## Ag1 Al4 Mg1 [C2/m], +2.4% biaxial strain in the (001) plane, other dimensions held
HSE results
calculated E_gap: 0.00 eV

## Fe1 Ir1 Rh1 W1 [I4̄m2]
GGA-PBEsol results
calculated E_gap: 0.00 eV

## Sc2IrCu [Fm-3m], +0.8% biaxial strain in the (110) plane
HSE results
calculated E_gap: 0.00 eV

## Al1 In2 La1 Zn1 [I4̄m2]
HSE results
calculated E_gap: 0.00 eV

## Lu2CCl2 [R-3m], at 3 GPa
HSE06+D3(BJ) results
calculated E_gap: 1.62 eV

## C3 Nb3 Zr1 [R3m], at 1.5 GPa
HSE results
calculated E_gap: 0.00 eV

## C1 N3 Ti1 W3 [P4mm]
DFT-LDA results
calculated E_gap: 0.00 eV

## Li3 Na1 O4 Sr2 [Cm]
HSE results
calculated E_gap: 5.10 eV

## F2 Nb1 O8 Ta1 Zr2 [P2], +0.75% biaxial strain in the (001) plane
r²SCAN results
calculated E_gap: 3.67 eV

## Cl3 Li1 Zn1 [Cmc2₁]
rVV10 results
calculated E_gap: 3.92 eV

## Cl5 Cs2 Mo1 [P4/mmm]
HISS results
remark: not the ground state
calculated E_gap: 2.97 eV

## SrSnSSe [Pmm2]
WC results
calculated E_gap: 0.26 eV

## rock-salt ZnO
PBE0@PBE results
calculated E_gap: 3.41 eV
experiment: ZnO (phase not stated): band gap = 3.44 eV (4 K, direct)

## Mg1 Se6 Sr5 [C2/m]
GW (G₀W₀@r2SCAN) results
calculated E_gap: 3.81 eV

## Ge1 La1 N1 Ru2 Si1 [I4mm]
HSE results
calculated E_gap: 0.00 eV

## SbSeS [Cm]
B3LYP+SOC results
calculated E_gap: 1.78 eV

## Ba1 O2 Zn1 [Cmcm]
HSE results
calculated E_gap: 3.85 eV

## Au1 Br3 Rb4 [Cmmm]
DD-PBE0 results
calculated E_gap: 5.15 eV

## 3R-ZrCl2 [R3m]
rev-vdW-DF2 results
calculated E_gap: 0.87 eV

## F6 In2 Zr1 [P3̄m1]
HSE results
calculated E_gap: 3.86 eV

## Cu2 P1 S4 [I4̄2m]
MGGAC results
calculated E_gap: 0.00 eV

## Pb1 Ti2 [Cmcm]
HSE results
remark: doubtful: it relaxed to a cell whose proportions differ from the given one's by over 8%
calculated E_gap: 0.00 eV

## ScPtCoIn [F-43m]
DFT-LDA results
calculated E_gap: 0.00 eV

## Ba2 S3 Y1 [P3̄m1]
AM05 results
calculated E_gap: 0.00 eV